Calculated properties

At the r2SCAN meta-GGA level, InGa2AlP4 (P-4m2) (+0.5% biaxial strain in the (001) plane) shows a (001) out-of-plane strain of -0.483 %.
At the PBEsol+DMFT level, HfTiTaN3 (I4mm) shows a largest long-lived d-shell local moment in the paramagnetic state of 0.129 Bohr magnetons, a maximum instantaneous local moment of a d shell of 1.469 Bohr magnetons and a quasiparticle mass enhancement factor m*/mb of 1.109.